Simulation summary

Q: What does r²SCAN give for HgMnO₁₂Te₃ (P2)?
A: The incompressibility is 77 GPa.

Q: What does r2SCAN+rVV10 give for TlBa6Ru2Nb3O18 (P-3m1) (remark: the magnetic order is undecided)?
A: The net magnetization is 0.1 μ_B/atom.

Task: estimate the PBEsol result for Ca₁₆Hf₁₅O₄₈Te (P1̄).
Answer: shear modulus of elasticity 93 GPa and E-modulus 235 GPa

Q: What does r²SCAN give for C₂Re₃ (R3̄m)?
A: The formation energy from the elements is 0.1 eV per atom.

Q: What does HSE06 give for CuEr₄Na₃O₃₂Pd₂₄ (Imm2) (remark: 4f levels left out)?
A: The computed VBM–CBM gap is 0.5 eV.

Task: estimate the r²SCAN result for Pt7Cu2Zn11 (P4/mmm).
Answer: computed VBM–CBM gap 0.0 eV

Q: What does the study of adsorption in HSE06 (starting from r2SCAN+rVV10's structures) give for rutile O₂Sn(110) (P4₂/mnm)?
A: The E_ads of CO (HSE06) is -0.44 eV.

Task: estimate the G₀W₀@r2SCAN (with r2SCAN's spin-orbit coupling added) result for Ca₂Te₅Y₂ (P3̄m1).
Answer: smallest direct bandgap in single-shot GW (G₀W₀) with spin–orbit effects 2.81 eV and computed E_g,dir − E_g (G0W0+SOC) 0.66 eV